DFT (r2SCAN) run on AlLuO3 perovskite finished: depth of the self-trapped hole's level = 1.43 eV, hole self-trapping energy = 0.465 eV
DFT (r2SCAN) run on pyrochlore Hf2La2O7 in Fd-3m, cubic finished: depth of the self-trapped hole's level = 1.75 eV, hole self-trapping energy = 0.573 eV
DFT (r2SCAN) run on Ti5SrO11 in P21/c, monoclinic finished: depth of the self-trapped hole's level = 1.82 eV, hole self-trapping energy = 0.657 eV
r2SCAN+rVV10 run on BaC2O2N2 in R-3c, rhombohedral finished: depth of the self-trapped hole's level = 2.13 eV, hole self-trapping energy = 0.862 eV
r2SCAN+rVV10 run on LiSH in Pcca, orthorhombic finished: depth of the self-trapped hole's level = 1.79 eV, hole self-trapping energy = 0.28 eV
DFT (r2SCAN) run on In5La3O12 in Ia-3d, cubic finished: depth of the self-trapped hole's level = 1.68 eV, hole self-trapping energy = 0.436 eV
DFT (r2SCAN) run on Nd2W3O12 in C2/c finished: depth of the self-trapped hole's level = 2.63 eV, hole self-trapping energy = 0.887 eV
r2SCAN+rVV10 run on Li3BN2 in P42/mnm, tetragonal finished: depth of the self-trapped hole's level = 1.13 eV, hole self-trapping energy = 0.26 eV
r2SCAN+rVV10 run on Ca4As2S in Fd-3m finished: depth of the self-trapped hole's level = 0.46 eV, hole self-trapping energy = 0.11 eV
DFT (r2SCAN) run on CaO2 in C2/c, monoclinic finished: depth of the self-trapped hole's level = 2.38 eV, hole self-trapping energy = 1.001 eV
DFT (r2SCAN) run on Ti2LuNaO6 in Pmn21, orthorhombic finished: depth of the self-trapped hole's level = 1.56 eV, hole self-trapping energy = 0.63 eV
r2SCAN+rVV10 run on rock-salt BaO in Fm-3m finished: depth of the self-trapped hole's level = 1.15 eV, hole self-trapping energy = 0.14 eV
DFT (r2SCAN) run on ZnBa2O3 in C2/c, monoclinic finished: depth of the self-trapped hole's level = 0.92 eV, hole self-trapping energy = 0.38 eV
DFT (r2SCAN) run on zircon-type VLuO4 finished: depth of the self-trapped hole's level = 0.81 eV, hole self-trapping energy = 0.29 eV, depth of the level of a hole self-trapped on O = 0.81 eV
DFT (r2SCAN) run on hexagonal Dy2O3 finished: depth of the self-trapped hole's level = 1.33 eV, hole self-trapping energy = 0.339 eV
DFT (r2SCAN) run on scheelite-type TcKO4 finished: depth of the self-trapped hole's level = 2.11 eV, hole self-trapping energy = 0.717 eV